[HSE06] BaLa2Zn3 (P4/mmm), (110) facet, 10.7 Å slab (remark: doubtful: it includes the strain energy of another functional's geometry): surface energy = 0.63 J/m²